DFT results

gas-phase reaction ZrCp2Cl2 + H2O → ZrCpCl2(OH) + CpH by CCSD(T)//PBE0-D3(BJ) (remark: not checked against measurements; the barrier from the reactants' complex may be much higher) => H_TS − ΣH(separated reactants) at 298 K, one step 102.3 kJ mol⁻¹
gas-phase reaction AlCl2(OtBu) → AlCl2(OH) + Me2C=CH2 by ωB97M(2)//PBE0-D3(BJ) (remark: not checked against measurements) => enthalpy of activation, ΔH‡, at T = 298 K for one step 234.1 kJ mol⁻¹
the gas-phase reaction GaCl2(OMe) → GaHCl2 + HCHO by CCSD(T)//PBE0-D3(BJ) (remark: not checked against measurements) => enthalpy of activation, ΔH‡, at T = 298 K for one step 163.5 kJ mol⁻¹
the gas-phase reaction Nb(OEt)5 + NH3 → Nb(NH2)(OEt)4 + EtOH by ωB97M(2)//PBE0-D3(BJ) (remark: not checked against measurements; the saddle lies below the separated products; the barrier from the reactants' complex may be much higher) => H_TS − ΣH(separated reactants) at 298 K, one step 19.5 kJ mol⁻¹
oxidative addition reaction RhCl(CO) + H2O → RhH(OH)Cl(CO) in the gas phase by PBE0-D3(BJ)//ωB97X-D3(BJ) (remark: the same calculation in ωB97M-V missed its lab check on activation energies) => enthalpy of the singlet transition state relative to the separated reactants at 298 K 43.6 kJ mol⁻¹
gas-phase reaction AlMe2(tBu) → AlHMe2 + Me2C=CH2 by PBE0-D3(BJ) (remark: the same calculation in ωB97M-V missed its lab check) => enthalpy of activation, ΔH‡, at T = 298 K for one step 117.4 kJ mol⁻¹, one-step activation entropy at 298 K and 1 bar -31 J/(mol K)
homogeneous gas-phase silylation step TaCl5 + SiH2Cl2 → Ta(SiHCl2)Cl4 + HCl by r²SCAN-D4//ωB97X-D3(BJ) (remark: not checked against measurements) => enthalpy of the singlet transition state relative to the separated reactants at 298 K 138.6 kJ mol⁻¹
the gas-phase reaction Hf(OEt)4 → Hf(OH)(OEt)3 + C2H4 by r²SCAN-D4//PBE0-D3(BJ) (remark: not checked against measurements) => enthalpy of activation, ΔH‡, at T = 298 K for one step 256.5 kJ mol⁻¹
the gas-phase reaction Ta(NtBu)(NEtMe)3 + SiH4 → Ta(NtBu)H(NEtMe)2 + SiH3(NEtMe) by PBE0-D3(BJ) (remark: not checked against measurements; the saddle lies below the separated products) => H_TS − ΣH(separated reactants) at 298 K, one step 32.8 kJ mol⁻¹, entropy of activation at 298 K and 1 bar (elementary step, from separated reactants) -177 J/(mol K)
gas-phase ligand exchange Pt(MeCp)(CH3)3 + AlCl3 → Pt(MeCp)(CH3)2Cl + Al(CH3)Cl2 by PBE0-D3(BJ)//ωB97X-D3(BJ) (remark: not checked against measurements; the saddle lies below the separated products) => enthalpy of the singlet transition state relative to the separated reactants at 298 K 50.3 kJ mol⁻¹
gas-phase reaction CoI2 + H2 → CoHI + HI by ωB97M(2)//PBE0-D3(BJ) (remark: not checked against measurements; the saddle lies below the separated products; spin-orbit coupling is treated only roughly; oxidative addition wasn't searched) => H_TS − ΣH(separated reactants) at 298 K, one step 145.7 kJ mol⁻¹
gas-phase reaction ZrMe4 + H2S → ZrMe3(SH) + CH4 by CCSD(T)//PBE0-D3(BJ) (remark: not checked against measurements; the barrier from the reactants' complex may be much higher) => H_TS − ΣH(separated reactants) at 298 K, one step 20.8 kJ mol⁻¹